HSE06 hybrid DFT run on CrPO4 (chromic phosphate) (Imma, #74) finished: computed VBM–CBM gap = 4.46 eV